Calculated properties

Q: What does r²SCAN+rVV10 give for the (01-15) surface of GdCd7Zn8SbTe7Se8 in R3m (remark: may be polar)?
A: The surface energy is 0.59 J/m2.

Q: What does rev-vdW-DF2 give for the (13-1) surface of BiSn5Se6 in Amm2?
A: The surface energy is 0.37 J/m2.

Q: What does r²SCAN+rVV10 give for the monoclinic Hg2ScIn3Sn2S12 (10-1) surface in C2/m, #12?
A: The surface energy is 0.50 J/m2.

Task: estimate the r²SCAN+D4 result for the (10-1) surface of C16H17O2N in P21.
Answer: surface energy 0.12 J/m2

Q: What does r²SCAN give for the orthorhombic CaNiO3 (010) surface in Pnma, #62 (non-spin-polarized) (remark: may be polar)?
A: The surface energy is 1.07 J/m2.

Q: What does r²SCAN give for the (013) surface of In2SnO5 in Pnma?
A: The surface energy is 0.98 J/m2.

Q: What does r²SCAN+rVV10 give for the (010) surface of Ta2Mn2SiP in Pmc21?
A: The surface energy is 2.83 J/m2.

Task: estimate the r²SCAN result for the monoclinic Ba5O(O2)4 (101) surface in C2/m, #12.
Answer: surface energy 0.59 J/m2

Q: What does r²SCAN give for the orthorhombic HfFeCo (121) surface in Imma, #74?
A: The surface energy is 2.48 J/m2.

Task: estimate the r²SCAN result for the tetragonal ordered InAs0.25P0.75 (102) surface in I-42m, #121.
Answer: surface energy 0.68 J/m2

Task: estimate the r²SCAN result for the (010) surface plane of orthorhombic NaNbO3 (sodium niobium oxide) in Pnma, #62.
Answer: surface energy 1.14 J/m2

Q: What does r²SCAN give for the hexagonal ErPt2Ga (0001) surface in P6_3/mmc, #194?
A: The surface energy is 1.56 J/m2.

Task: estimate the r²SCAN result for the orthorhombic AcSnGe (001) surface in Imma, #74.
Answer: surface energy 0.57 J/m2

Q: What does r²SCAN give for the (11-21) surface of Pd3Ag2Au4 in P31m?
A: The surface energy is 1.09 J/m2.

Q: What does r²SCAN give for the orthorhombic HfZr2 (401) surface in Cmcm, #63?
A: The surface energy is 1.94 J/m2.

Task: estimate the r²SCAN result for the cubic Li2RuAl (331) surface in F-43m, #216.
Answer: surface energy 1.29 J/m2

Task: estimate the r²SCAN result for the triclinic Ca3Ta2O8 (02-1) surface in P-1, #2.
Answer: surface energy 0.83 J/m2

Q: What does r²SCAN+D4 give for the (0001) surface of MoTe2 in R32?
A: The surface energy is 0.13 J/m2.

Task: estimate the r²SCAN result for the (0001) surface of 2H-NbSe2 in P63/mmc.
Answer: surface energy 0.05 J/m2

Task: estimate the r²SCAN result for the (110) surface of Cu3VSe4 in Pmn21.
Answer: surface energy 0.31 J/m2

Q: What does r²SCAN+rVV10 give for the monoclinic Na6Mg3Si4Se12 (120) surface in P2, #3 (remark: perhaps lowered by a distortion)?
A: The surface energy is 0.57 J/m2.

Task: estimate the r²SCAN+rVV10 result for the (01-15) surface of Sc5Te4Se4 in R3m.
Answer: surface energy 0.58 J/m2

Q: What does r²SCAN+rVV10 give for the monoclinic Sr9Bi2Te6 (10-1) surface in P2_1/c, #14?
A: The surface energy is 0.48 J/m2.

Task: estimate the r²SCAN result for the cubic ordered Sn0.125Ge0.875 (311) surface in P-43m, #215.
Answer: surface energy 0.99 J/m2